DFT results

compound, symmetry, theory, result
MgScS2, R-3m, r2SCAN, real part of the dielectric function at 633 nm 2.1; imaginary permittivity ε″ at 633 nm 1.2
La2Au12Si7, P-3, r2SCAN, ρλ along the worst axis 31.7 ×10⁻¹⁶ Ω m²